Crystal, Case, Functional, Remark, (+2/0) charge transition level above the a-Si3N4 VBM [eV]
an N dangling bond (backed by two Si) near the interface of SiO2 on Si3N4, 3.7 Å into the amorphous Si3N4 from interface 2, hybrid DFT (HSE06), one site in one model; the glass itself may hold the carrier; the defect moves or rebonds away from this site; this method missed its lab check, 0.66